First-principles data

K2AuBr3Cl in Amm2 by HISS => average volume per atom 33.5 Å³ per atom
tin lead telluride SnPb3Te4 in Pm-3m by HSE06 hybrid DFT => heat of formation -0.41 eV/atom